According to DFT (PBEsol), Co2YSi2(100) [I4/mmm, tetragonal] (3.8 Å film) has a surface energy σ of 2.32 J m⁻².

At the BEEF-vdW level, a (110) slab of CeSi2 (cerium disilicide) [I41/amd, tetragonal] (5.7 Å film) (remark: doubtful: it includes the strain energy of another functional's geometry) shows a surface energy σ of 1.08 J m⁻².